Computed values

Cs₃Sb₂Br₉ [P3̄m1] / r2SCAN+rVV10 / 298 K rms displacement ⟨u_c²⟩^(1/2) of cesium atoms 0.206 Å / u_rms of Cs perpendicular to c at 298 K 0.200 Å / 298 K rms displacement ⟨u_c²⟩^(1/2) of antimony atoms 0.127 Å / u_rms of Sb perpendicular to c at 298 K 0.137 Å / 298 K rms displacement ⟨u_c²⟩^(1/2) of bromine atoms 0.197 Å / u_rms of Br perpendicular to c at 298 K 0.198 Å
BaMg2(PO4)2 [R-3], at 600 K / r2SCAN / 50% thermal conductivity accumulation frequency 118 1/cm / 90% thermal conductivity accumulation frequency 433 1/cm